Calculated properties

## 4H-SiC, N at the C position neighboring C on the Si site, 4H polytype, charge -1, on the Si site with 4 C at 1.88 to 1.89 Å and the C site with 4 Si at 1.88 to 1.90 Å
DFT-r2SCAN results
remark: such values missed their lab check
defect-induced change in the 1s binding energy of one carbon atom 1.5 Å from the center of the defect (initial-state model, relative to the perfect crystal): 1.37 eV
ΔEB(C 1s) relative to the perfect crystal (initial state, mean of 3 atoms 2.1 Å from the defect centre): 0.13 eV
ΔEB(C 1s) relative to the perfect crystal (initial state, mean of 2 atoms 3.9 Å from the defect centre): -0.31 eV
ΔEB(C 1s) relative to the perfect crystal (initial state, mean of 2 atoms 4.1 Å from the defect centre): -0.39 eV
ΔEB(C 1s) relative to the perfect crystal (initial state, mean of 3 atoms 4.3 Å from the defect centre): -0.56 eV
defect-induced change in the 1s binding energy of one carbon atom 5.2 Å from the center of the defect (initial-state model, relative to the perfect crystal): -0.48 eV

## C [No. 227], substitutional S dopant neighboring a substitutional Mg dopant, charge -2
DFT-r2SCAN results
remark: such values missed their lab check; one k-point can split like atoms by about 0.3 eV
defect-induced change in the 1s binding energy of one carbon atom 1.5 Å from the center of the defect (initial-state model, relative to the perfect crystal): -5.71 eV
ΔEB(C 1s) relative to the perfect crystal (initial state, mean of 2 atoms 1.9 Å from the defect centre): -4.20 eV
ΔEB(C 1s) relative to the perfect crystal (initial state, mean of 2 atoms 2.4 Å from the defect centre): -1.99 eV
ΔEB(C 1s) relative to the perfect crystal (initial state, mean of 2 atoms 2.5 Å from the defect centre): -1.40 eV
initial-state C 1s core-level binding-energy shift relative to the perfect crystal (single atom 2.6 Å from the defect center, lower value of the 2 inequivalent sites at that distance): -2.83 eV
initial-state chemical shift of the carbon 1s binding energy, referenced to the perfect lattice, for the atom with the higher value of 2 distinct kinds lying 2.6 Å from the centre of the defect: -1.70 eV